Simulation summary

crystal  space group  method  mean electron mass [electron masses]
KMgTiBr6  Cc, no. 9  r2SCAN+U+rVV10  16.00
Sr2CoO2Cl2  I4/mmm, no. 139  r2SCAN+U  7.50
Tl2VBr5  Cmcm, no. 63  r2SCAN+U+rVV10  22.00
rhombohedral boron nitride  -  r2SCAN+rVV10  0.50